Simulation summary

Compound & System & Theory & Remark & Quadrupole coupling C_Q of ⁷¹Ga [MHz] \\
\hline
amorphous gallium zinc oxide with an atomic Ga:Zn ratio of 5:1 & Ga atom (bonded to 4 O; 3.36 Å from the defect) at interstitial H (charge +1; as a hydroxyl; nearest metals Ga at 2.4 Å, Ga at 2.5 Å, Ga at 2.9 Å, Ga at 3.1 Å and Zn at 3.3 Å) & HSE06 on r2SCAN geometries & such values missed their lab check; a learned potential made the glass; the sign means little, as η is near 1 & 19.3 \\